1. Li3Tc2O6 (space group C2/m): r2SCAN electron density-of-states effective mass 5.0 m₀, effective density of states in the conduction band at 300 K 2.8e+20 cm⁻³, separation between the lowest conduction band and the next one of the same spin 0.99 eV, m_h* 3.1 m₀, m_h* (DOS) 6.7 m₀, valence band effective density of states N_v at 300 K 4.3e+20 cm⁻³
2. monoclinic RbErSnTe₃ (rubidium erbium tin telluride) (space group P2₁/m): r2SCAN+rVV10 electron density-of-states effective mass 1.0 m₀, effective density of states in the conduction band at 300 K 2.7e+19 cm⁻³, splitting between the lowest and second-lowest conduction bands 0.38 eV, m_h* 1.1 m₀, m_h* (DOS) 2.4 m₀, valence band effective density of states N_v at 300 K 9.2e+19 cm⁻³
3. monoclinic CsKMoO₄ (cesium potassium molybdenum oxide) (space group P2₁/m): r2SCAN electron density-of-states effective mass 3.6 m₀, effective density of states in the conduction band at 300 K 1.7e+20 cm⁻³, splitting between the lowest and second-lowest conduction bands 0.02 eV, m_h* 23 m₀, m_h* (DOS) 20 m₀, valence band effective density of states N_v at 300 K 2.2e+21 cm⁻³
4. VP4O12 (space group Pbcn): r2SCAN+U electron density-of-states effective mass 9.7 m₀, effective density of states in the conduction band at 300 K 7.6e+20 cm⁻³, separation between the lowest conduction band and the next one of the same spin 0.00 eV, exchange splitting between the conduction band minima of the two spin channels 0.78 eV, m_h* 13 m₀, m_h* (DOS) 6.7 m₀
5. monoclinic Na₂CaMgP₂O₈ (space group P2₁/c): r2SCAN electron density-of-states effective mass 0.49 m₀, effective density of states in the conduction band at 300 K 8.5e+18 cm⁻³, splitting between the lowest and second-lowest conduction bands 0.79 eV, m_h* 17 m₀, m_h* (DOS) 21 m₀, valence band effective density of states N_v at 300 K 2.4e+21 cm⁻³
6. monoclinic BaRuCl₆ (barium ruthenium chloride) (space group C2/c): r2SCAN+rVV10 electron density-of-states effective mass 16 m₀, effective density of states in the conduction band at 300 K 1.6e+21 cm⁻³, separation between the lowest conduction band and the next one of the same spin 0.00 eV, m_h* 5.0 m₀, m_h* (DOS) 5.9 m₀, valence band effective density of states N_v at 300 K 3.6e+20 cm⁻³
7. monoclinic Cs₂CuSe₂O₆ (space group C2/m): r2SCAN electron density-of-states effective mass 12 m₀, effective density of states in the conduction band at 300 K 1.1e+21 cm⁻³, separation between the lowest conduction band and the next one of the same spin 2.06 eV, m_h* 3.5 m₀, m_h* (DOS) 6.1 m₀, valence band effective density of states N_v at 300 K 3.8e+20 cm⁻³
8. orthorhombic RuSbAs (space group Pmn2₁): r2SCAN electron density-of-states effective mass 1.5 m₀, effective density of states in the conduction band at 300 K 4.5e+19 cm⁻³, splitting between the lowest and second-lowest conduction bands 0.45 eV, m_h* 0.64 m₀, m_h* (DOS) 2.0 m₀, valence band effective density of states N_v at 300 K 7.3e+19 cm⁻³
9. orthorhombic permanganate of potash (KMnO₄) (space group Pnma): r2SCAN electron density-of-states effective mass 11 m₀, effective density of states in the conduction band at 300 K 9.5e+20 cm⁻³, splitting between the lowest and second-lowest conduction bands 0.00 eV, m_h* 5.7 m₀, m_h* (DOS) 10 m₀, valence band effective density of states N_v at 300 K 8.4e+20 cm⁻³
10. monoclinic PaK₂Sb₂Se₆ (space group C2/m): r2SCAN+rVV10 electron density-of-states effective mass 1.6 m₀, effective density of states in the conduction band at 300 K 5.1e+19 cm⁻³, separation between the lowest conduction band and the next one of the same spin 0.03 eV, m_h* (DOS) 20 m₀, valence band effective density of states N_v at 300 K 2.2e+21 cm⁻³, energy offset ΔE to the next same-spin valence band 1.08 eV
11. rhombohedral BiGaTe₂ (bismuth gallium telluride) (space group R3̄m): r2SCAN+rVV10 electron density-of-states effective mass 0.80 m₀, effective density of states in the conduction band at 300 K 1.8e+19 cm⁻³, splitting between the lowest and second-lowest conduction bands 0.00 eV, m_h* 0.056 m₀, m_h* (DOS) 0.26 m₀, valence band effective density of states N_v at 300 K 3.3e+18 cm⁻³
12. rhombohedral ScIn₂CrO₆ (scandium indium chromium oxide) (space group R3): r2SCAN+U electron density-of-states effective mass 0.40 m₀, effective density of states in the conduction band at 300 K 6.4e+18 cm⁻³, separation between the lowest conduction band and the next one of the same spin 0.97 eV, m_h* 4.3 m₀, m_h* (DOS) 5.8 m₀, valence band effective density of states N_v at 300 K 3.5e+20 cm⁻³
13. tetragonal LiK₅O₂S (space group P4/mmm): r2SCAN+rVV10 electron density-of-states effective mass 0.51 m₀, effective density of states in the conduction band at 300 K 9.3e+18 cm⁻³, splitting between the lowest and second-lowest conduction bands 2.26 eV, m_h* 3.7 m₀, m_h* (DOS) 9.8 m₀, valence band effective density of states N_v at 300 K 7.7e+20 cm⁻³
14. cubic palladium diphosphide (PdP₂) (space group Pa3̄): r2SCAN electron density-of-states effective mass 0.47 m₀, effective density of states in the conduction band at 300 K 8.1e+18 cm⁻³, splitting between the lowest and second-lowest conduction bands 0.00 eV, m_h* 0.19 m₀, m_h* (DOS) 1.1 m₀, valence band effective density of states N_v at 300 K 3e+19 cm⁻³
15. orthorhombic HgCs₂Br₃Cl (space group Immm): r2SCAN+rVV10 electron density-of-states effective mass 0.56 m₀, effective density of states in the conduction band at 300 K 1e+19 cm⁻³, splitting between the lowest and second-lowest conduction bands 3.27 eV, m_h* 0.66 m₀, m_h* (DOS) 1.6 m₀, valence band effective density of states N_v at 300 K 5.3e+19 cm⁻³
16. orthorhombic Ba₃Te₃O₈Br₂ (space group Pnma): r2SCAN electron density-of-states effective mass 5.5 m₀, effective density of states in the conduction band at 300 K 3.2e+20 cm⁻³, splitting between the lowest and second-lowest conduction bands 0.00 eV, m_h* 5.7 m₀, m_h* (DOS) 11 m₀, valence band effective density of states N_v at 300 K 8.8e+20 cm⁻³
17. monoclinic RbPbCuCl₆ (rubidium lead copper chloride) (space group C2): r2SCAN+rVV10 electron density-of-states effective mass 13 m₀, effective density of states in the conduction band at 300 K 1.1e+21 cm⁻³, separation between the lowest conduction band and the next one of the same spin 0.32 eV, m_h* 8.9 m₀, m_h* (DOS) 6.8 m₀, valence band effective density of states N_v at 300 K 4.4e+20 cm⁻³
18. triclinic Na₂Ce₃Br₈ (sodium cerium bromide) (space group P1): r2SCAN+U electron density-of-states effective mass 13 m₀, effective density of states in the conduction band at 300 K 1.2e+21 cm⁻³, separation between the lowest conduction band and the next one of the same spin 0.05 eV, exchange splitting between the conduction band minima of the two spin channels 0.14 eV, m_h* 2.3 m₀, m_h* (DOS) 5.2 m₀
19. trigonal Ta₃TeI₄Cl₃ (space group P3m1): r2SCAN+rVV10 electron density-of-states effective mass 4.6 m₀, effective density of states in the conduction band at 300 K 2.5e+20 cm⁻³, splitting between the lowest and second-lowest conduction bands 0.90 eV, m_h* 9.6 m₀, m_h* (DOS) 16 m₀, valence band effective density of states N_v at 300 K 1.6e+21 cm⁻³
20. cubic Cs₄Pa₃US₁₂ (cesium protactinium uranium sulfide) (space group Im3̄m): r2SCAN+rVV10 electron density-of-states effective mass 7.4 m₀, effective density of states in the conduction band at 300 K 5e+20 cm⁻³, separation between the lowest conduction band and the next one of the same spin 0.00 eV, m_h* 0.66 m₀, m_h* (DOS) 3.2 m₀, valence band effective density of states N_v at 300 K 1.4e+20 cm⁻³
21. La2CdPdO6 (space group P21/c): r2SCAN electron density-of-states effective mass 2.9 m₀, effective density of states in the conduction band at 300 K 1.2e+20 cm⁻³, splitting between the lowest and second-lowest conduction bands 0.00 eV, m_h* 2.8 m₀, m_h* (DOS) 4.5 m₀, valence band effective density of states N_v at 300 K 2.4e+20 cm⁻³
22. tetragonal NH₄CsI₂ (space group I4₁/amd): r2SCAN+rVV10 electron density-of-states effective mass 0.35 m₀, effective density of states in the conduction band at 300 K 5.3e+18 cm⁻³, splitting between the lowest and second-lowest conduction bands 0.85 eV, m_h* 2.5 m₀, m_h* (DOS) 6.6 m₀, valence band effective density of states N_v at 300 K 4.3e+20 cm⁻³
23. monoclinic C₁₄H₁₃N₃O (space group P2₁): r2SCAN+rVV10 electron density-of-states effective mass 5.5 m₀, effective density of states in the conduction band at 300 K 3.2e+20 cm⁻³, splitting between the lowest and second-lowest conduction bands 0.00 eV, m_h* 4.9 m₀, m_h* (DOS) 4.5 m₀, valence band effective density of states N_v at 300 K 2.4e+20 cm⁻³
24. Mn3Cr3Nb2O16 (space group P1): r2SCAN+U electron density-of-states effective mass 4.5 m₀, effective density of states in the conduction band at 300 K 2.4e+20 cm⁻³, separation between the lowest conduction band and the next one of the same spin 0.84 eV, exchange splitting between the conduction band minima of the two spin channels 1.52 eV, m_h* 6.4 m₀, m_h* (DOS) 4.0 m₀
25. trigonal CsTlPbBr₆ (cesium thallium lead bromide) (space group P312): r2SCAN+rVV10 electron density-of-states effective mass 1.2 m₀, effective density of states in the conduction band at 300 K 3.3e+19 cm⁻³, splitting between the lowest and second-lowest conduction bands 2.67 eV, m_h* 11 m₀, m_h* (DOS) 8.6 m₀, valence band effective density of states N_v at 300 K 6.4e+20 cm⁻³
26. rhombohedral AlGeTe (space group R3̄m): r2SCAN+rVV10 electron density-of-states effective mass 0.13 m₀, effective density of states in the conduction band at 300 K 1.1e+18 cm⁻³, splitting between the lowest and second-lowest conduction bands 1.17 eV, m_h* 0.34 m₀, m_h* (DOS) 0.53 m₀, valence band effective density of states N_v at 300 K 9.7e+18 cm⁻³
27. Te2Se (space group P63mc): r2SCAN+rVV10 electron density-of-states effective mass 0.47 m₀, effective density of states in the conduction band at 300 K 8e+18 cm⁻³, splitting between the lowest and second-lowest conduction bands 0.38 eV, m_h* 0.42 m₀, m_h* (DOS) 2.2 m₀, valence band effective density of states N_v at 300 K 8.4e+19 cm⁻³
28. monoclinic Ag₂BaSiTeSe₃ (space group Cm): r2SCAN+rVV10 electron density-of-states effective mass 0.19 m₀, effective density of states in the conduction band at 300 K 2e+18 cm⁻³, splitting between the lowest and second-lowest conduction bands 1.76 eV, m_h* 0.41 m₀, m_h* (DOS) 0.42 m₀, valence band effective density of states N_v at 300 K 6.8e+18 cm⁻³
29. MgMnP2O7 (space group P21/c): r2SCAN+U electron density-of-states effective mass 0.50 m₀, effective density of states in the conduction band at 300 K 8.8e+18 cm⁻³, separation between the lowest conduction band and the next one of the same spin 0.57 eV, m_h* 11 m₀, m_h* (DOS) 9.4 m₀, valence band effective density of states N_v at 300 K 7.3e+20 cm⁻³
30. monoclinic SrCa₅Se₆ (strontium calcium selenide) (space group C2/m): r2SCAN+rVV10 electron density-of-states effective mass 0.99 m₀, effective density of states in the conduction band at 300 K 2.5e+19 cm⁻³, splitting between the lowest and second-lowest conduction bands 0.61 eV, m_h* 0.77 m₀, m_h* (DOS) 1.4 m₀, valence band effective density of states N_v at 300 K 4.4e+19 cm⁻³
31. 1T-SnSe2 (space group P-3m1): r2SCAN+rVV10 electron density-of-states effective mass 1.3 m₀, effective density of states in the conduction band at 300 K 3.6e+19 cm⁻³, splitting between the lowest and second-lowest conduction bands 3.47 eV, m_h* 0.88 m₀, m_h* (DOS) 4.9 m₀, valence band effective density of states N_v at 300 K 2.7e+20 cm⁻³
32. triclinic C₆H₅Cl₃Se (space group P1̄): r2SCAN+rVV10 electron density-of-states effective mass 2.5 m₀, effective density of states in the conduction band at 300 K 1e+20 cm⁻³, splitting between the lowest and second-lowest conduction bands 0.03 eV, m_h* 3.7 m₀, m_h* (DOS) 5.9 m₀, valence band effective density of states N_v at 300 K 3.6e+20 cm⁻³